clean (-111)-oriented monoclinic HfO2 surface, surface Hf atom (bonded to 6 O, and to N of the adsorbate; 1.1 Å below the adsorbate-free surface's top heavy atom) beside intact adsorbed HNMe2, adsorption density 0.76 nm⁻² by r2SCAN+rVV10 => d_min(Hf–O) 2.08 Å, longest Hf–O bond length 2.30 Å, length of the Hf-N bond to the adsorbed species 2.37 Å